First-principles data

Ba4AsSe2 in Cmcm, (110) surface plane, 8.7 Å film by r²SCAN => conduction band minimum below the vacuum level 1.92 eV
NbFeP in Pnma, (010) surface, 7.1 Å film by PBEsol+DMFT => largest long-lived d-shell local moment in the paramagnetic state 1.076 μB, largest instantaneous d-shell moment m_inst 2.015 μB, mass enhancement factor 1.784
AsP5, sheet by r²SCAN (remark: doubtful) => conduction band minimum below the vacuum level 4.14 eV
RuWO5 in Pmma, neutral Ru-on-W antisite, 28-atom cell by MGGAC => electronic density of states near the Fermi level (within about 0.4 eV) 0.327 states/eV per atom
Sc5Ni2Sn in Fmmm, Co substituting for Ni, 1 in 8 by GGA-PBEsol => substitution energy E_sub 0.28 eV
PdNi3PtZr in R3m by EAM (force field) (remark: doubtful: the cell and its end members may not have kept one structure) => E_mix (ref. ZrPtNi4 and ZrPtPd4, both F-43m) 65.25 meV atom⁻¹
AlCrF6 in R-3, (11-20) surface plane, 9.9 Å film by r²SCAN => surface energy σ 1.08 J/m^2
BiZrHf in Pnma, substitutional Mg impurity at the Bi site, 1 in 8 by GGA-PBEsol => substitution energy E_sub 1.85 eV